rock-salt AgCl, (311) slab, terminated by a half layer of Ag, with Cl beneath; r²SCAN; calculated band gap energy at the crystal face: 1.48 eV
ZnBeTe2 (space group #31), (100) slab, ZnBeTe2-terminated, with ZnBeTe2 beneath; r2SCAN+rVV10; calculated band gap energy at the crystal face: 2.11 eV
MgNi4O5(O2)2 (space group #13), (010) slab, terminated by 2 O, with 2 O and Mg beneath; r²SCAN; calculated band gap energy at the crystal face: 0.54 eV
Ca5AgO6 (space group #12), (111) slab, Ca2O2-terminated, with CaAgO2 beneath; r²SCAN; calculated band gap energy at the crystal face: 0.46 eV
Rb3Au3Sb2 (space group R-3m), (0001) surface, ending in half a plane of Rb over Sb; r2SCAN+rVV10; calculated band gap energy at the crystal face: 1.28 eV
BaPt4As6 (space group #15), (001) slab, terminated by a half layer of BaPt2, with As beneath; r²SCAN; calculated band gap energy at the crystal face: 0.39 eV
Rb2LiVCl6 (space group #12), (100) slab, Rb-terminated, with Cl beneath; r2SCAN+U; calculated band gap energy at the crystal face: 1.40 eV
BaP4Te2 (space group #62), (100) slab, Te-terminated, with Ba beneath; r2SCAN+rVV10; calculated band gap energy at the crystal face: 1.30 eV
TiVO4 (space group #12), (110) slab, O-terminated, with O and V beneath; r2SCAN+U; calculated band gap energy at the crystal face: 1.24 eV
Al7S10 (space group #155), (10-10) slab, terminated by S (out of Al3S), with a half layer of S, Al (out of AlS), AlS2, S, S (out of AlS), a half layer of S, 3 Al (out of Al3S) and S beneath; r²SCAN; calculated band gap energy at the crystal face: 2.53 eV
monazite-type LaAsO4 (space group #14), (011) slab, O-terminated, with O and LaAs beneath; r²SCAN; calculated band gap energy at the crystal face: 4.93 eV
LuWO4Cl (space group #2), (010) slab, Cl-terminated, with O beneath; r²SCAN; calculated band gap energy at the crystal face: 3.73 eV
Ca3PI3 (space group #214), (110) slab, terminated by a half layer of Ca2I4, with PI3 beneath; r2SCAN+rVV10; calculated band gap energy at the crystal face: 2.16 eV
chalcopyrite In0.5Al0.5As, (110) slab, As-terminated, with InAl beneath; r2SCAN+rVV10; calculated band gap energy at the crystal face: 1.34 eV
GeS2 (space group P42/nmc), (001) surface, ending in S over Ge; r2SCAN+rVV10; calculated band gap energy at the crystal face: 1.51 eV
RuMo2S4 (space group #2), (001) slab, S-terminated, with S and Ru beneath; r²SCAN; calculated band gap energy at the crystal face: 0.68 eV
BaGe2F6 (space group #15), (11-1) slab, F-terminated, with F (out of GeF), Ge (out of GeF) and F beneath; r²SCAN; calculated band gap energy at the crystal face: 5.00 eV
Rb5GeP3 (space group Pnma), (001) surface, ending in Rb over P; r2SCAN+rVV10; calculated band gap energy at the crystal face: 0.98 eV
Sr3Mg2Cu2As4 (space group #164), (01-11) slab, terminated by Sr (out of SrAs), with Cu, As (out of SrAs) and As beneath; r²SCAN; calculated band gap energy at the crystal face: 0.00 eV
tetragonal YOF, (001) slab, terminated by a half layer of F, with Y beneath; r²SCAN; calculated band gap energy at the crystal face: 5.12 eV
tetragonal WO3 (space group #129), (001) slab, terminated by a half layer of O, with W beneath; r²SCAN; calculated band gap energy at the crystal face: 0.94 eV
SrO2 (space group #15), (10-1) slab, O-terminated, with Sr beneath; r²SCAN; calculated band gap energy at the crystal face: 3.45 eV
MgBe2S3 (space group #9), (010) slab, MgBeS-terminated, with S beneath; r²SCAN; calculated band gap energy at the crystal face: 3.61 eV
inverse spinel Zn2SnO4 (space group Imma), (101) surface, ending in half a plane of Zn over Zn and 4 O; r²SCAN; calculated band gap energy at the crystal face: 1.42 eV